amorphous InGaZnO4 (cooled at 270 K/ps), O atom (bonded to 3 In and 1 Ga; 3.13 Å from the defect) at an O vacancy holding two H (charge 0; as two H on metals; the missing O was bonded to 2 In, 1 Ga and 1 Zn; nearest metals Ga at 1.8 Å, In at 2.2 Å, In at 2.3 Å, Zn at 2.3 Å and In at 3.6 Å) by LAK on r2SCAN geometries (remark: such values missed their lab check; a learned potential made the glass) -> ¹⁷O QCC (C_Q) 1.91 MHz